We ran DD-PBE0 on HSE06 geometries on Cd on Sn's site in rutile SnO2 (space group P42/mnm) (charge +1, spin 3/2, about C1 symmetry, nucleus: Sn with 6 O at 2.06 to 2.07 Å, 3.92 Å from the atom with the most spin, mean of 2 alike) and found that its ∫(ρ↑ − ρ↓) dV over the atom's Voronoi cell is -0.002 electrons.

We ran r2SCAN on an O atom (bonded to 4 Ga; 3.71 Å from the defect) at an O vacancy holding two H (charge 0; as two H on metals; the missing O was bonded to 3 Ga; nearest metals Ga at 2.0 Å, Ga at 2.1 Å, Ga at 2.5 Å, Ga at 3.4 Å and In at 3.5 Å) in amorphous In-Ga oxide (In:Ga = 1:5) (remark: not checked against measurements; a learned potential made the glass; with the core hole its sign may differ) and found that its initial-state O 1s binding energy relative to the average for oxygen in the defect-free film is 0.17 eV and its O 1s binding energy shift in the initial-state approximation, relative to the same atom without the defect is 0.02 eV.

When the cleavage of the Cd–S bond by HF in water for the Cd(OH)(H2O)2-SH cluster model of CdS (3 further explicit waters, etchant at 1 mol/L, a path on which the metal first binds the new group) is calculated with ωB97M-V/SMD//B3LYP-D4 (remark: this method missed its lab check; includes the metal's uptake of water; the metal may hold too few waters), the electronic energy ΔE of the prereaction complex referenced to the free reactants is -105.4 kJ mol⁻¹, the TS1 electronic energy relative to the free reactants (Cd-F bond forms) is -99.1 kJ mol⁻¹, the electronic energy of the uncleaved intermediate with a new non-water group attached to the metal, relative to the sum of the isolated reactant energies is -115.7 kJ mol⁻¹, the Eel(TS2, Cd–S cleavage) − Eel(separated reactants) is -49.9 kJ mol⁻¹ and the ΔE_elec of the product complex vs. separated reactants is -49.9 kJ mol⁻¹.

When bulk diffusion of Ga in Ru is calculated with PBEsol (remark: the same calculation in r2SCAN missed its lab check), the excess energy of Ga on a substitutional site over the most favorable Ga configuration there is 0.00 eV and the energy difference between the substitutional Ga–vacancy pair on Ru sites and the most stable state of Ga there is 2.70 eV.

We ran r2SCAN on (100) cleavage through a layer of substitutional Au on Mo sites in Mo (space group Im-3m) (2.52 Au per nm² or 1 per 4 primitive cells of the plane, neutral cell, cut between atomic planes 1.58 Å apart) (remark: r2SCAN probably overstates the clean faces' magnetism) and found that its cohesive stress at a rigid separation of 0.25 Å is 25.2 GPa, its cohesive stress at a rigid separation of 0.45 Å is 34.3 GPa, its cohesive stress at a rigid separation of 0.65 Å is 36.8 GPa, its cohesive stress at a rigid separation of 0.9 Å is 34.3 GPa, its cohesive stress at a rigid separation of 1.4 Å is 24.7 GPa and its cohesive stress at a rigid separation of 2.2 Å is 11.0 GPa.

When the gas-phase dissociation C2F5CH=CH2 → CH2CHCF2 + CF3 (parent molecule: 3,3,4,4,4-pentafluoro-1-butene) is calculated with CCSD(T)//ωB97X-D3(BJ) (remark: not checked against measurements), the bond dissociation energy (BDE) at 0 K is 3.68 eV.

We ran HSE06 at r²SCAN's lattice on a pair made of Si-site Al and O-site S in low quartz (SiO2) (charge +1, C1 symmetry) (remark: the structure may be metastable in r2SCAN) and found that its mean Al–O distance (defect Al to 2 O neighbours) is 1.682 angstrom.

We ran r²SCAN+rVV10 on vacancy-compensated Sc-doped HfO2 in the antipolar Pbca structure, 12.5% Sc on cation sites, 3.12% V_O on O sites (clamped to the polar phase's (111) plane at -2% biaxial strain, in its own lowest orientation, one quasi-random Hf28Sc4O62 cell) and found that its effective coordination number around Sc is 6.3, its mean bond distance of Sc to its bonded neighbours is 2.129 angstrom, its effective coordination number around Hf is 6.6, its mean bond distance of Hf to its bonded neighbours is 2.112 angstrom, its effective coordination number around O is 3.4 and its mean bond distance of O to its bonded neighbours is 2.115 angstrom.

We ran PBE0-D3(BJ) on r²SCAN+rVV10 geometries on one N2 molecule in glassy Al3O3N (at one cell's lowest site, centred 1.58 Å from the nearest atom of the undisturbed glass, closest contact N to Al 2.13 Å) (remark: not checked against measurements; a learned potential made the glass; bonds of the glass change; for the intact gas, which may also react with the glass) and found that its insertion energy (from the gas phase, negative when bound) is 1.62 eV.

When an unsupported 6-cation-layer (010) slab cleaved from ferroelectric o-HfO2 (Pca21) (polar axis c, with 2 × (O replaced by NH) on each face per 26 Å² cell) is calculated with one-shot HSE06 on r²SCAN+rVV10 orbitals and geometries (remark: not checked against measurements; the bare film is only metastable), the total-energy change per substitution of NH for O on the bare film, with uptake of NH3 and release of H2O (negative when energetically favoured) is 0.807 eV.

We ran r2SCAN on an unsupported (010) film with a thickness of 3.16 nm, made of HfSi2 (space group Cmcm) (21 atomic layers, both faces Si-terminated and cut 2.10 Å above the next Hf layer, 300 K, current along [001], by projection on atomic spheres) and found that its fraction of the ballistic conductance carried by surface states (more than 75% of their weight within 5 Å of the surface) is 36 %.

We ran r²SCAN+rVV10 on a surface Ga atom (bonded to 3 O, and to O of the adsorbate; 1.5 Å below the adsorbate-free surface's top heavy atom) beside the adsorbed product of the step O-Ta(NtBu)(NEt2)2* + H2O → O-Ta(NtBu)(NEt2)(OH)* + HNEt2 (earlier: Ta(NtBu)(NEt2)3 binds at O-H and loses NEt2 as HNEt2) on non-crystalline InGaZnO4 carrying 6.9 OH per nm² of surface (coverage 0.86 per nm²) (remark: one small patch, and a learned potential made the glass; the surface is metastable, as it has a lower form; the product may have lower forms) and found that its d_min(Ga–O) is 1.81 angstrom, its longest Ga–O bond is 1.87 angstrom and its Ga(surface)-O(adsorbate) bond distance is 1.93 angstrom.

When Nb on N's site in free-standing monolayer h-BN is calculated with r²SCAN+rVV10 (remark: the same atoms are lower as another defect; depends on the cell's size; not checked against measurements), the formation energy when neutral (from bcc Nb and N2 gas) is 10.89 eV.

We ran r²SCAN+rVV10 on tetragonal (P4mm) PbZr0.5Ti0.5O3(001) sandwiched between short-circuited Au(001) electrodes (16 cation planes thick, ending in (Zr,Ti)O2 below and PbO above, ordered alloy, fcc Au strained to fit the film, abrupt single-domain model, polarized away from the top interface, planes counted from the interface that the polarization points away from) (remark: not checked against measurements) and found that its out-of-plane polar shift between the cation and anion sublattices at cation layer 1 is 0.40 angstrom, its out-of-plane polar shift between the cation and anion sublattices at cation layer 2 is 0.26 angstrom, its out-of-plane polar shift between the cation and anion sublattices at cation layer 3 is 0.38 angstrom, its out-of-plane polar shift between the cation and anion sublattices at cation layer 4 is 0.29 angstrom, its out-of-plane polar shift between the cation and anion sublattices at cation layer 5 is 0.38 angstrom and its out-of-plane polar shift between the cation and anion sublattices at cation layer 6 is 0.29 angstrom.

We ran r²SCAN+rVV10 on the etch step (*N)2(*NH)SiCl + HF(g) + HF(g) → (*N)2SiClF + *NH2 + HF(g) (HF breaking the Si-N back bond (to *NH), with a second HF as the proton's relay) on β-Si3N4(0001) (Cl: 6.0 nm⁻², NH: 6.0 nm⁻²) (1.50 nm² cell) (remark: one edge is a state of the slab's back) and found that its slab HOMO energy vs. vacuum before the reaction step is -6.42 eV and its vacuum-aligned LUMO level of the starting slab is -1.85 eV.

We ran r2SCAN on a pair made of Al-site Ca and O-site Cl in α-Al2O3 (space group R-3c) (charge 0) and found that its Bader effective charge of an individual O atom at a distance of 5.1 Å from the defect center is -1.66 e.

When C-site Be in Ti2AlC (space group P6_3/mmc) is calculated with optB86b-vdW on r²SCAN geometries (remark: not checked against measurements), the solution energy of Be relative to bulk Be and diamond is 4.31 eV.

We ran r²SCAN+rVV10 on the band of the up-and-down vibration of H bonded to three Rh (one mode per cell) at the reacting site before the step Cl* + H* → HCl (earlier: HCl dissociates at a bond to H) on bare Rh(111) surface (1.0 nm² cell) (remark: not checked against measurements) and found that its infrared intensity per cell for polarization perpendicular to the surface is 0.3 km/mol.

When an O atom (bonded to 3 In and 1 Zn; 3.14 Å from the defect) at an O vacancy holding one H (charge -1; as H on metal; the missing O was bonded to 4 In; nearest metals In at 2.0 Å, In at 2.0 Å, In at 2.5 Å, In at 2.5 Å and Zn at 3.4 Å) in In-Ga-Zn oxide (amorphous, 10:1:1 metal atomic ratio) is calculated with r2SCAN (remark: not checked against measurements; a learned potential made the glass; it may ionize in a larger cell; metals trap two of the electrons, and in HSE06 such forms are almost never as stable as charge +1; without the cell's charged background, about 0.2 eV higher per unit of positive charge; with the core hole its sign may differ), the initial-state O 1s binding energy relative to the average for oxygen in the defect-free film is 0.43 eV and the O 1s binding energy shift in the initial-state approximation, relative to the same atom without the defect is -0.09 eV.

When Cr on Mg's site in MgO (space group Fm-3m) (charge +1, spin 3/2, about Oh symmetry, nucleus: Cr with 6 O at 2.02 Å, part of the defect and with the most spin) is calculated with HSE06 (remark: not checked against measurements), the CQ(⁵³Cr) is 0.00 MHz.

When a C atom (bonded to O and Co, and to Cu of the surface; one of 4 alike) of intact adsorbed dicobalt hexacarbonyl tert-butylacetylene on bare Cu(111) (coverage 0.67 per nm²) is calculated with r²SCAN+rVV10 (remark: partly dissociated, with a bond stretched by over 18%), the C–O bond length is 1.16 angstrom, the C–Co bond length is 1.78 angstrom, the r(C_ads–Cu_surf) is 2.10 angstrom and the height relative to the topmost heavy atom of the surface before adsorption is 2.2 angstrom.

When W diffusing by the vacancy mechanism in Ni2Al3 (space group P-3m1) (on Ni's site, paired with a vacancy of Ni, rich limits set by the pure elements or spontaneous vacancies, ignoring other compounds) is calculated with r2SCAN (remark: this method missed its lab check; an upper bound; diffusion in real samples may be far faster), the Ea for diffusion, equilibrium cv, Ni-rich is 3.76 eV and the Ea for diffusion, equilibrium cv, Al-rich is 2.16 eV.

When Fe on Ga's site next to Zn on Ga's site in beta-Ga2O3 (space group C2/m) (charge +2, spin 3, on the Ga site with 4 O at a mean 1.84 Å and the Ga site with 6 O at a mean 2.00 Å, about C1 symmetry, nucleus: O with 3 Ga at 1.87 to 2.04 Å, 5.77 Å from the atom with the most spin) is calculated with PBEsol on HSE06 geometries (remark: the ground state is unsure; not a gapped ground state in this method; the sign means little, as η is near 1), the ¹⁷O quadrupole coupling constant is 0.63 MHz.

When Ge on Zr's site next to Si on Zr's site in monoclinic ZrO2 (space group P21/c) (charge 0, C1 symmetry, local vibrational mode: the highest of 2, mainly a stretch of O-Si) is calculated with r2SCAN (remark: its lab check passed, but had no case like this), the harmonic vibrational frequency shift on substituting ³⁰Si for the defect's ²⁸Si is -5.9 cm⁻¹ and the ¹⁶O → ¹⁸O isotope shift of the harmonic frequency for an O atom 1.64 Å from the defect Si atom is -36.2 cm⁻¹.